First-principles data

formula & system & method & remark & C_Q(¹¹⁵In) [MHz] \\
\hline
amorphous InGaZnO4 with a low mass density of 5.53 g cm⁻³ & In atom (bonded to 5 O at 2.08 to 2.17 Å), defect-free, melt-quenched sample 1 & LAK on r2SCAN geometries & such values missed their lab check, which had only other elements; a learned potential made the glass & -180 \\